At the HSE06 on r²SCAN geometries level, an O atom (bonded to 3 In and 1 Ga; 3.56 Å from the defect) at an O vacancy (charge 0; the missing O was bonded to 4 In; nearest metals In at 1.8 Å, In at 2.1 Å, In at 2.4 Å, In at 2.6 Å and In at 3.8 Å) in amorphous 3:1:1 indium-gallium-zinc oxide (remark: such values missed their lab check; a learned potential made the glass) shows a nuclear quadrupole coupling constant C_Q of ¹⁷O of 2.65 MHz.
According to HSE06 on r²SCAN geometries, an O atom (bonded to 1 In, 1 Ga and 1 Zn; 3.60 Å from the defect) at interstitial H (charge +1; as a hydroxyl; nearest metals Zn at 2.6 Å, In at 2.6 Å, In at 2.7 Å, Zn at 2.9 Å and Ga at 3.2 Å) in a-InGaZnO₄ (cooling rate 270 K/ps) (remark: such values missed their lab check; a learned potential made the glass; includes a lasting rearrangement of the glass) has a nuclear quadrupole coupling constant C_Q of ¹⁷O of 5.48 MHz.
At the r²SCAN with semicore states level, an O atom (bonded to 3 Ga at 1.87 to 2.02 Å) in Ga₂O₃ with an amorphous structure (melt-quench model no. 5, without defects) (remark: such values missed their lab check; a learned potential made the glass; the sign means little, as η is near 1) shows a nuclear quadrupole coupling constant C_Q of ¹⁷O of -3.04 MHz.
According to LAK on r²SCAN geometries, an O atom (bonded to 2 In and 1 Ga; to 2 In and 2 Ga without the defect; 3.08 Å from the defect) at an O vacancy holding one H (charge -1; as H on metal; the missing O was bonded to 1 In, 2 Ga and 1 Zn; nearest metals Ga at 1.8 Å, In at 1.9 Å, Ga at 2.3 Å, Zn at 2.3 Å and Ga at 3.5 Å) in amorphous 3:2:1 indium-gallium-zinc oxide (remark: such values missed their lab check; a learned potential made the glass; metals trap two of the electrons, and in HSE06 such forms are almost never as stable as charge +1) has a nuclear quadrupole coupling constant C_Q of ¹⁷O of 1.45 MHz.